With r2SCAN, we obtain for MnGaGe (Fmmm) a cell volume per atom of 15.7 Å^3/atom.
In the lab, unstrained Sc2S3 (orthorhombic, Fddd) shows a density of 2.91 g/cm³ (298 K). Calculations on Sc2S3 (R-3c, #167) (under biaxial strain of +1.6% in the (11-20) plane) with r2SCAN yield an a of 6.507 Å, a c of 17.90 Å, a density of 2.870 g cm⁻³, a mean NN distance of 2.562 Å, a smallest first-neighbour distance of sulfur of 2.557 Å and a maximum first-shell S–neighbour separation r_max of 2.646 Å.
With PBEsol, we obtain for Mn2FeZn (P4/mmm, #123) a minimum optical phonon frequency ω_min at the Γ point (imaginary modes negative) of 173.8 cm^-1.
Calculations on YTiSi (P4/nmm) with LDA yield a mean density of states in a window of roughly ±0.2 eV centred on E_F of 1.123 states/eV per atom.
Calculations on Cs4Cu3Ag (Pmm2) (-1% biaxial strain in the (001) plane) with PBEsol (remark: without LO-TO splitting) yield a maximum zone-center phonon frequency (no LO-TO splitting) of 232 cm^-1.
Calculations on GeSi5 (Imm2, #44) (under 4 GPa) with mBJ yield a theoretical E_gap of 1.15 eV.
Calculations on KInSe2 (P-3m1, #164) with r2SCAN+D3(BJ) yield a minimum optical phonon frequency ω_min at the Γ point (imaginary modes negative) of 92.06 cm^-1, an average ε_∞ of 5.963 and a polarization-averaged long-wavelength refractive index of 2.442.
With LDA, we obtain for Ca2AgGa (P4/mmm, #123) a theoretical E_gap of 0.00 eV.
With PBEsol, we obtain for LiBaZnF6 (P312) a minimum optical phonon frequency ω_min at the Γ point (imaginary modes negative) of 59.05 cm^-1.
With HSE03, we obtain for PdAlSn (F-43m, #216) a theoretical E_gap of 0.00 eV.
Calculations on SrMg2Ti2O7 (Imm2, #44) (-2% [100] uniaxial strain) with r2SCAN yield a cell volume per atom of 11.1 Å^3/atom.
In the lab, ZnO (zincite, P63mc) shows a density of 5.6 g/cm³. Calculations on ZnO (P6_3mc, #186) with r2SCAN yield a density of 5.725 g cm⁻³, a mean NN distance of 1.971 Å, an a of 3.226 Å, a c of 10.47 Å and a mean distance between the zinc site and the 4 closest atoms of 1.972 Å.